{"formula": "C₉H₁₅NO₇", "sg": "No. 4", "xc": "r²SCAN+rVV10", "C 2p orbital occupancy per atom": 2.7, "normalized first moment of the occupied C 2p projected density of states about the VBM [eV]": -5.14, "H 1s orbital occupancy per atom": 0.5, "normalized first moment of the occupied H 1s projected density of states about the VBM [eV]": -6.58, "O 2p orbital occupancy per atom": 4.6, "normalized first moment of the occupied O 2p projected density of states about the VBM [eV]": -4.37}
{"formula": "Na₅MoO₅", "sg": "No. 12", "xc": "HSE", "theoretical band gap [eV]": 1.95}
{"formula": "Ba₆As₂NS", "sg": "No. 14", "xc": "r²SCAN+rVV10", "abs(CQ) for N [MHz]": 0.446, "max. NQR freq. (N) [MHz]": 0.433, "electric field gradient (EFG) Vzz at sulfur nuclei [×10²¹ V/m²]": -1.53, "EFG asymmetry (S)": 0.97, "abs(CQ) for S [MHz]": 2.57, "max. NQR freq. (S) [MHz]": 1.47}
{"formula": "CaFeB₁₄", "sg": "No. 74", "xc": "HSE", "theoretical band gap [eV]": 1.44}